Computed values

With r²SCAN, we obtain for In3Al2BP6 [P3m1, No. 156] (at 6 GPa) an a of 3.831 Å, a length of lattice vector c of 19.11 Å, a ρ_calc of 4.068 g/cm^3, an average nearest-neighbour interatomic distance of 2.285 Å, a distance from boron to the closest atom in its first coordination shell of 1.917 Å and a longest center-to-vertex distance in the B coordination polyhedron of 1.917 Å. With PBEsol, we obtain for TiNi6Zn [P-6m2] an a of 5.038 Å, a length of lattice vector c of 4.044 Å, a ρ_calc of 8.694 g/cm^3 and an average nearest-neighbour interatomic distance of 2.477 Å.